Computed values

A free-standing 1.8 nm thick (112) film of TaAs [I41md] (16 atomic layers, unlike faces with the top one Ta-terminated, 300 K, current along [1-10]) was studied in r²SCAN (remark: not checked against measurements; magnetic here, unlike the bulk, perhaps spuriously; functionals differ widely on its moments; very sensitive to the Fermi level), where its ballistic-limit G/W equals 1.58 G₀/nm, its conductance per unit cross-section in the ballistic limit equals 0.0679 ×10¹⁵ S/m², its (G$_{bal}$/A)/(G$_{bal}$/A)_bulk equals 1.55, its relative conductivity σ/σ$_{bulk}$ (constant-τ approximation, same τ for both) equals 0.465 and its majority-spin fraction of the ballistic conductance equals 58 %.

The reaction O-H* + AlMe3 → O-AlMe2* + CH4 (first ligand exchange) on hydroxylated monoclinic HfO$_{2}$($\bar{1}$11) with 2.3 terminal and 2.3 bridging OH/nm² (1.31 nm² slab cell) was studied in HSE06-D3(BJ)//r²SCAN+rVV10 (remark: not checked against measurements), where its ΔE$_{ads}$ before reaction (negative if bound) equals -2.23 eV, its overall reaction energy, from separated reactants to separated products equals -3.22 eV, its energy change from the separated reactants to the separated products, at the energetically preferred site found equals -3.39 eV, its energy of the adsorbed products relative to the separated reactants, before desorption equals -3.35 eV and its desorption energy of the volatile product equals 0.13 eV.

Within r²SCAN+rVV10//rev-vdW-DF2, Al(CH$_{3}$)$_{2}$Cl(ads) → Al(CH$_{3}$)Cl(ads) + CH$_{3}$(ads) on θ-CuAl$_{2}$(001) (Al termination, acetylacetonate precoverage 2.2 nm⁻²) (1.83 nm² cell, acac: acetylacetonate) (remark: the same calculation in rev-vdW-DF2 missed its lab check on clean surfaces' barriers; the layer has a lower arrangement that the search missed; the surface itself rearranges; it binds differently on the clean surface; the clean surface's cell may differ in width) is found to have a ΔE$_{a}$,app (covered − clean), with gas-phase reference states of 0.34 eV.

An O atom (neighbours Ga at 1.85 Å (which has 4 O), Zn at 2.05 Å (5 O), In at 2.17 Å (5 O), In at 2.42 Å (5 O)) in amorphous InGaZnO4 (defect-free, quenched sample 6) was studied in LAK ΔSCF on r²SCAN geometries (remark: not checked against measurements; a learned potential made the glass), where its XPS chemical shift ΔE$_{b}$ of the O 1s level relative to its mean in the defect-free film equals 0.16 eV.

Within r²SCAN+rVV10 with HSE06 band edges, an interstitial C atom in cristobalite-like germanium(IV) selenide [I$\bar{4}$2d, no. 122] (remark: a lower state may be missing) is found to have a zero-phonon line (ZPL) for hole capture at q = -1 of 1.85 eV, a reorganization energy for hole capture by the q = -1 defect of 0.27 eV, a mean phonon energy ħω for hole capture at q = -1 of 55 meV, a classical activation energy for non-radiative capture of a hole by the defect with charge -1 of 2.27 eV and a PL FWHM (300 K, hole capture, initial charge -1) of 0.33 eV.

Ru(C$_{2}$H$_{5}$)* dissociation to Ru(CH$_{3}$CH)* + H* at the (10$\bar{1}$5) surface of ruthenium was studied in rev-vdW-DF2 (remark: this method puts whole depositions too far uphill), where its reaction energy at infinite separation of the adsorbed species equals -0.27 eV.

a single gas-phase pair of neutral Mn and Ga atoms (ΔE = E$_{pair}$ − ΣE_atom, lowest electronic state identified) was studied in scalar-relativistic MP2 (remark: not checked against measurements), where its potential energy of interaction with the atoms 2.2 Å apart equals 0.632 eV.

gaseous W(NH2)3⁻ (triplet, anion of: triamidotungsten) was studied in B2GP-PLYP-D3(BJ)//ωB97X-D3(BJ) (remark: the singlet is spin-contaminated, so the true gap is probably about twice this; spin-contaminated), where its S–T gap E$_{singlet}$ − E$_{triplet}$ (without ZPVE) equals 0.20 eV.